Computed values

| Crystal | Space group | Method | Theoretical direct band gap [eV] |
|---|---|---|---|
| aurivilliusite (Hg2IO) | - | HSE | 1.78 |
| PbBiO2F | P4/nmm | HSE | 2.53 |